[DFT-r2SCAN] tetragonal Mg5Pt2AgIn2 (P4/mbm): density of states at the Fermi level = 0.35 per eV per atom
[DFT-r2SCAN] Ca4PdCu (C2/c): density of states at the Fermi level = 0.55 per eV per atom
[DFT-r2SCAN] LaAu2As2 (Cmcm): density of states at the Fermi level = 0.33 per eV per atom
[DFT-r2SCAN] orthorhombic La2CuAu (Amm2): density of states at the Fermi level = 0.63 per eV per atom